Computed values

ωB97X-D3(BJ) run on the gas-phase protolysis TaBr5 + CH3CH2OH → Ta(CH3CH2O)Br4 + HBr finished: activation entropy at 298 K and 1 bar (from separated reactants, singlet path) = -165.4 J/(mol K), zero-point contribution to the activation enthalpy (from separated reactants, singlet path) = -10.9 kJ/mol
HISS run on an O vacancy with added H near the interface of amorphous ZrO2 on amorphous SiO2, 0.3 Å into the amorphous ZrO2 from interface 1 (remark: one site in one model; shallow levels aren't counted; the passivant doesn't stay bonded at the defect; includes a wider rearrangement of the stack; its depth differs with its charge) finished: stable charge with the Fermi level at the VBM of amorphous ZrO2 = 3 e, stable charge with the Fermi level at the CBM of amorphous ZrO2 = -1 e